At the rev-vdW-DF2 level, the Langmuir–Hinshelwood reaction between Al(N(CH3)2)3* and CoCl2* yielding Al(N(CH3)2)3Cl* and CoCl* on the Al/Co-terminated CoAl(110) slab (remark: the barrier may be far too high, as the path may not begin at the reactant's lowest pose) shows a Co-Cl distance in the transition state (breaking bond) of 2.36 Å, a Al-Cl distance in the transition state (forming bond) of 2.55 Å, a magnitude of the transition state's imaginary frequency (rigid slab) of 96 cm-1, a net Bader charge on the adsorbate in the transition state of -1.49 e and a zero-point correction to the forward barrier of -0.01 eV.